First-principles data

Formula; Case; Functional; Highest occupied level of the slab relative to the vacuum level before the reaction [eV]; E_LUMO of the slab vs. vacuum (before the step) [eV]; Transition-state shift in the cell's outward dipole with respect to the surface before the reaction step [e Å]
hydroxylated Al2O3(0001) of the α phase, with 15.3 bridging OH groups per nm²; "reaction O-H* + O-Zr(OH)3* → (O)2Zr(OH)2* + H2O (condensation; following O-H* + ZrCl4 → O-ZrCl3* + HCl and then O-ZrCl3* + H2O → O-ZrCl2(OH)* + HCl and then O-ZrCl2(OH)* + H2O → O-ZrCl(OH)2* + HCl and then O-ZrCl(OH)2* + H2O → O-Zr(OH)3* + HCl; the grafted Zr is bonded to one O and two OH of the surface), 1.37 nm² cell"; r²SCAN+rVV10; -5.91; -0.87; -0.08